[DFT (PBE)] HfTiSi2 [P2_1/m], (010)-oriented surface, film 9.3 angstroms in thickness: WF = 3.72 eV